Calculated properties

At the GGA-PBE level, GeSiO₄ in No. 216 (remark: without LO-TO splitting) shows an ω_max(Γ) of 1122 cm⁻¹.
At the GGA-PBE level, ε-Ag₃Sn shows a distance from tin to the furthest atom in its first coordination sphere of 3.045 Å.
At the WC level, MgAl₃ in No. 65 shows an electronic density of states near the Fermi level (within about 0.2 eV) of 0.373 states/eV per atom, an isotropic shear modulus μ (Hill approximation) of 35.05 GPa, an E_Hill of 89.57 GPa, a Poisson's ratio (Voigt–Reuss–Hill average) of 0.278, a vL (polycrystal) of 6.793 km s⁻¹ and a transverse sound velocity vt of the polycrystalline aggregate of 3.767 km s⁻¹.
According to mBJ, In₂AlGaN₄ in No. 6 has a calculated band gap of 1.68 eV.